DFT results

crystal & space group & system & functional & remark & ε(0) \\
\hline
YLuPAsO8 & I-4m2 & - & DFT (PBEsol) & - & 9.9 \\
MgAgAlTe$_{3}$ & Cm & - & DFT (PBEsol) & doubtful & 9.9 \\
SrCa$_{5}$O$_{6}$ & C2/m & - & r2SCAN meta-GGA & - & 15.4 \\
ordered Cs$_{0.5}$Li$_{0.5}$TaO$_{3}$ & Pmm2 & - & DFT (PBEsol) & - & 48.7 \\
ZnIn$_{2}$SnP$_{4}$ & I$\bar{4}$2m & - & DFT (PBEsol) & doubtful & 14.7 \\
Sc$_{2}$Hf$_{2}$O$_{7}$ & C2/m & - & r2SCAN+D3(BJ)-ATM & - & 14.0 \\
Cd$_{2}$AgAlTe$_{4}$ & I$\bar{4}$2m & - & DFT (PBEsol) & doubtful & 11.5 \\
SrYInSnO$_{6}$ & R3 & - & r2SCAN+D3(BJ)-ATM & - & 12.6 \\
BaMg$_{2}$SbBi & P3m1 & - & DFT (PBEsol) & doubtful & 18.0 \\
CaMgSe$_{2}$ & P4/mmm & - & DFT (PBEsol) & - & 23.1 \\
HgGa2S2Se2 & C2 & - & r2SCAN meta-GGA & - & 12.0 \\
In4GeO8 & C2/m & - & r2SCAN meta-GGA & - & 30.4 \\
Fr$_{2}$AsCl$_{5}$ & I4mm & (001)-plane biaxial strain: +1.5% & DFT (PBEsol) & - & 7.1 \\
Mg2CdZn3O6 & P3m1 & +1.6% biaxial strain in the (10-10) plane & r2SCAN meta-GGA & - & 21.2 \\
Sc$_{2}$CuAgSn$_{2}$S$_{6}$ & Cm & under uniaxial strain of +2% in the [100] direction & DFT (PBEsol) & doubtful & 34.3 \\
LaVO4 & P4/nbm & at 3 GPa & r2SCAN meta-GGA & - & 15.4 \\